First-principles data

Within LAK, D022 VAl3 [I4/mmm] (remark: doubtful) is found to have a N(E) within ~0.2 eV of EF of 0.153 states/eV per atom. scandium gold germanide (ScAuGe) [P6₃mc, no. 186] (under biaxial strain of +2% in the (112̄0) plane) was studied in PBEsol+SOC (remark: doubtful: the average over energy may be far from the value at the Fermi level itself, and can even change the other way), where its N(E) within ~0.2 eV of EF equals 0.352 states/eV per atom. Ti6IrAu [Pm-3] was studied in revPBE, where its N(E) within ~0.2 eV of EF equals 1.217 states/eV per atom. YNbCoNi [Amm2] (at 6 GPa) was studied in DFT-PBEsol, where its N(E) within ~0.2 eV of EF equals 0.752 states/eV per atom and its average vF equals 3.093 10⁵ m/s. Within r2SCAN+D3(BJ), Ag5In4Sn [Cm] (-1% biaxial strain in the (010) plane) is found to have a N(E) within ~0.2 eV of EF of 0.324 states/eV per atom. Within DFT-PBE, intermetallic Mn₂Fe₃Co₃ [Pmm2, no. 25] (+2.4% [100] uniaxial strain) (remark: doubtful) is found to have a N(E) within ~0.2 eV of EF of 1.216 states/eV per atom, a spin polarisation in the vicinity of the Fermi level of 18.10 % and a highest spin moment of any atom of 1.752 μ_B. Within rSCAN, Pb₂Si₂CGe₃ [Amm2, no. 38] is found to have a N(E) within ~0.2 eV of EF of 0.278 states/eV per atom. rock-salt ScSb was studied in DFT-PBE, where its N(E) within ~0.2 eV of EF equals 0.183 states/eV per atom, its average vF equals 6.859 10⁵ m/s, its direction-averaged Drude plasma frequency equals 3.061 eV and its direction-averaged resistivity scaling figure of merit (ρ0λ) equals 36.89 10⁻¹⁶ Ω m². Within DFT-PBEsol, intermetallic AgCu₂Al [R3̄m, no. 166] (at 16 gigapascals) is found to have a N(E) within ~0.2 eV of EF of 0.259 states/eV per atom. Within DFT (LDA), Si₄C₃Ge [Pmm2, no. 25] (at 8 gigapascals) is found to have a N(E) within ~0.2 eV of EF of 0.148 states/eV per atom. Within DFT-PBEsol, indium cobalt oxide (InCoO₃) [Pm3̄m, no. 221] is found to have a N(E) within ~0.2 eV of EF of 0.737 states/eV per atom, a spin polarisation in the vicinity of the Fermi level of -71.48 % and a highest spin moment of any atom of 1.285 μ_B. Within DFT-r2SCAN, iron nickel boride (FeNiB₂) [Amm2, no. 38] (-2% [010] uniaxial strain) is found to have a N(E) within ~0.2 eV of EF of 0.268 states/eV per atom, an average vF of 4.650 10⁵ m/s, a spin polarisation in the vicinity of the Fermi level of 20.47 % and a highest spin moment of any atom of 1.399 μ_B.